Calculated properties

α-cristobalite SiO2(101) with 4.9 single silanols per nm², band of the bend of CH bonded to two C and Zr (the 5th highest in wavenumber of 6 such; 2 modes per cell) at the reacting site after the step O-SiMe3* + ZrCp(NMe2)3 → O-Zr(C5H5)(NMe2)2* + SiMe3(NMe2) (earlier: SiMe3(NMe2) binds at O-H and loses NMe2 as HNMe2), 1.6 nm² cell; r2SCAN+rVV10 (remark: not checked against measurements; the product may have lower forms); infrared band strength per cell for out-of-plane polarisation 0.7 km/mol